HSE06-D3(BJ)//r²SCAN+rVV10 gives (1-ethyl-1,4-cyclohexadiene)(ethylbenzene)ruthenium adsorbed on α-cristobalite SiO2(101) with 4.9 Si-H per nm² (1.63 nm² cell) (remark: not checked against measurements) an adsorption energy for molecular (undissociated) adsorption, negative if favorable of -0.83 eV.
rev-vdW-DF2//r²SCAN+rVV10 gives bis(ethylcyclopentadienyl)ruthenium adsorbed on a full inhibitor layer of phenylphosphonic acid (bound by PhPO3H2 → PC6H6O3* + ½ H2; 1.9 per nm²), less one molecule per cell, on clean Ru(0001) (1.57 nm² cell) (remark: not checked against measurements) an adsorption energy for molecular (undissociated) adsorption, negative if favorable of -1.06 eV.
r²SCAN+rVV10 predicts that H2 adsorbed on a full inhibitor layer of ethanethiol (bound by EtSH → C2H5S* + ½ H2; 5.0 per nm²) on clean TiN (100) facet (1.78 nm² cell) (remark: this method missed its lab check on layers' densities and losses) has an adsorption energy for molecular (undissociated) adsorption, negative if favorable of -0.10 eV.
optB88-vdW//r²SCAN+rVV10 gives H2 adsorbed on AlN(0001), with NH2 on three in four of the top Al atoms and NH3 on the rest, carrying the product of N-H* + Ru(acac)2(CO)2 → N-Ru(acac)(CO)2* + Hacac (1.00 nm² cell) (remark: not checked against measurements; the polar slab has an unscreened field; the precursor's own reaction is doubtful) an adsorption energy for molecular (undissociated) adsorption, negative if favorable of -0.11 eV.
r²SCAN+rVV10 gives tetrakis(dimethylamido)hafnium adsorbed on a full inhibitor layer of dichlorodimethylsilane (bound by SiMe2Cl2 + H* → SiC2H6Cl* + HCl; 3.3 per nm²) on non-crystalline HfO2 with 6.7 surface OH groups per square nanometer (1.19 nm² cell) (remark: not checked against measurements; one patch of a glass that a learned potential made) an adsorption energy for molecular (undissociated) adsorption, negative if favorable of -0.74 eV.
optB88-vdW//r²SCAN+rVV10 gives tetrakis(dimethylamido)hafnium adsorbed on a full inhibitor layer of aniline (bound by aniline + OH* → C6H6N* + H2O; 3.8 per nm²) on model ruthenium native oxide, disordered RuO2 on Ru(0001), OH density 3.8 per nm² (1.57 nm² cell) (remark: not checked against measurements; its electronic state is in doubt; one patch of a glass that a learned potential made) an adsorption energy for molecular (undissociated) adsorption, negative if favorable of -0.91 eV.
optB88-vdW//r²SCAN+rVV10 predicts that dicarbonyl(cyclopentadienyl)cobalt adsorbed on a full inhibitor layer of acetylacetone (enol) (bound by Hacac → C5H7O2* + ½ H2; 2.7 per nm²), less one molecule per cell, on clean Cu(111) (1.48 nm² cell) (remark: not checked against measurements; the inhibitors move aside, over an unknown barrier) has an adsorption energy for molecular (undissociated) adsorption, negative if favorable of -1.02 eV.
ωB97M-V//r²SCAN+rVV10 gives H2 adsorbed on hydroxylated monoclinic ZrO2(-111), with 4.5 bridging OH per nm², carrying the product of O-H* + Ru(EtCp)(dmpd) → O-Ru(EtCp)* + Hdmpd (1.33 nm² cell) (remark: not checked against measurements; includes a rearrangement of the surface) an adsorption energy for molecular (undissociated) adsorption, negative if favorable of -0.08 eV.
rev-vdW-DF2//r²SCAN+rVV10 predicts that H2 adsorbed on a full inhibitor layer of N,N-dimethylaniline (bound by PhNMe2 → C8H10N* + ½ H2; 2.0 per nm²) on clean Mo(110) (1.54 nm² cell) (remark: r2SCAN+rVV10 missed its lab check on layers' densities and losses) has an adsorption energy for molecular (undissociated) adsorption, negative if favorable of -0.07 eV.
rev-vdW-DF2//r²SCAN+rVV10 gives bis(ethylcyclopentadienyl)ruthenium adsorbed on a full inhibitor layer of (dimethylamino)trimethylsilane (bound by SiMe3(NMe2) + H* → SiC3H9* + C2H7N; 2.8 per nm²), less one molecule per cell, on wz-CoO(0001) with 5.7 bridging OH nm⁻², as a model of the native oxide on cobalt (1.40 nm² cell) (remark: not checked against measurements; this method nearly closes the oxide's gap) an adsorption energy for molecular (undissociated) adsorption, negative if favorable of -0.83 eV.
r²SCAN+rVV10 gives MoF6 adsorbed on bare CoSi2(111), ending in a Si-Co-Si trilayer (1.10 nm² cell) (remark: not checked against measurements; includes a rearrangement of the surface; the adsorbed molecule has a nearly broken bond) an adsorption energy for molecular (undissociated) adsorption, negative if favorable of -2.88 eV.
optB88-vdW//r²SCAN+rVV10 predicts that MoO2Cl2 adsorbed on a full inhibitor layer of pinacolborane (bound by HBpin + H* → BC6H12O2* + H2; 2.7 per nm²), less one molecule per cell, on amorphous Al2O3 with 7.2 OH per nm² (1.11 nm² cell) (remark: not checked against measurements; includes a rearrangement of the surface; one patch of a glass that a learned potential made; the slab has a lower form) has an adsorption energy for molecular (undissociated) adsorption, negative if favorable of -1.40 eV.
rev-vdW-DF2//r²SCAN+rVV10 gives MoF6 adsorbed on a full inhibitor layer of butylphosphonic acid (bound by BuPO3H2 → PC4H10O3* + ½ H2; 5.4 per nm²) on clean W(110) (1.48 nm² cell) (remark: not checked against measurements; the adsorbed precursor is ionized, so this holds only at about one per cell) an adsorption energy for molecular (undissociated) adsorption, negative if favorable of -1.71 eV.
rev-vdW-DF2//r²SCAN+rVV10 gives MoO2Cl2 adsorbed on a full inhibitor layer of (dimethylamino)trimethylsilane (bound by SiMe3(NMe2) + H* → SiC3H9* + C2H7N; 3.3 per nm²) on Si0.5Ge0.5(100) surface with each dimer's Si bearing OH and its Ge bearing H, on alternate sides of the dimer row (1.22 nm² cell) (remark: not checked against measurements; one random arrangement of the alloy) an adsorption energy for molecular (undissociated) adsorption, negative if favorable of -0.36 eV.
r²SCAN+rVV10 predicts that Mo(CO)6 adsorbed on bare Ta(110) (1.23 nm² cell) (remark: a bond of the adsorbed molecule is much longer than in the gas) has an adsorption energy for molecular (undissociated) adsorption, negative if favorable of -8.77 eV.
HSE06-D3(BJ)//r²SCAN+rVV10 gives H2 adsorbed on amorphous WO3 with 4.1 OH per nm² (a model of tungsten's native oxide), carrying the product of O-H* + Mo(cht)(CO)3 → O-Mo(CO)3(cht·H)* (1.46 nm² cell) (remark: not checked against measurements; one patch of a glass that a learned potential made; the precursor's own reaction is doubtful) an adsorption energy for molecular (undissociated) adsorption, negative if favorable of -0.12 eV.
ωB97M-V//r²SCAN+rVV10 predicts that H2O adsorbed on a full inhibitor layer of ethanol (bound by EtOH + OH* → C2H5O* + H2O; 3.4 per nm²) on OH-terminated a-MoO3 (4.1 OH/nm²) as a model for molybdenum native oxide (1.46 nm² cell) (remark: r2SCAN+rVV10 missed its lab check on layers' densities and losses; one patch of a glass that a learned potential made) has an adsorption energy for molecular (undissociated) adsorption, negative if favorable of -0.40 eV.